{"formula": "ScPd3Zn2", "sg": "Cmmm", "xc": "r2SCAN", "heat of formation [eV atom⁻¹]": -0.72}
{"formula": "Cs2ReBr4Cl2", "sg": "C2/m", "xc": "r²SCAN+rVV10", "heat of formation [eV atom⁻¹]": -1.39}